formula & symmetry & theory & remark & highest Γ-point phonon frequency [cm^-1] \\
\hline
LaIrRhSb$_{2}$ & P4/nmm & SevenNet-l3i5 (machine-learned potential) & without LO-TO splitting & 191 \\
Mn$_{5}$Co & P$\bar{6}$2m & DFT-PBEsol & without LO-TO splitting & 298 \\